{"formula": "Ga4AsPSb2", "sg": "#6", "xc": "PBE", "bulk modulus [GPa]": 54}
{"formula": "PbSn2Sr", "sg": "#123", "xc": "WC", "bulk modulus [GPa]": 43}
{"formula": "AgCu3Hf2Sc2", "sg": "#107", "xc": "PBEsol", "bulk modulus [GPa]": 109}
{"formula": "Al2GaInO6", "sg": "#146", "xc": "MACE-MPA-0 (machine-learned potential)", "bulk modulus [GPa]": 192}
{"formula": "GaBP2", "sg": "#156", "xc": "PBEsol", "bulk modulus [GPa]": 112}
{"formula": "Sn2Mg2As3", "sg": "#160", "xc": "PET-OMAD-S (machine-learned potential)", "bulk modulus [GPa]": 45}
{"formula": "InScN2", "sg": "#166", "xc": "PBE", "bulk modulus [GPa]": 179}
{"formula": "Ga2In3P3As2", "sg": "#160", "xc": "PBEsol", "bulk modulus [GPa]": 66}
{"formula": "InGa2AlSb3As", "sg": "Cm", "xc": "PET-OMAD-S (machine-learned potential)", "bulk modulus [GPa]": 48}
{"formula": "Sn2SiGeO8", "sg": "#1", "xc": "SevenNet-l3i5 (machine-learned potential)", "bulk modulus [GPa]": 19}
{"formula": "AlGa4InN6", "sg": "#143", "xc": "PET-OMAD-S (machine-learned potential)", "bulk modulus [GPa]": 173}
{"formula": "FeMnB2", "sg": "#31", "xc": "PBEsol", "bulk modulus [GPa]": 300}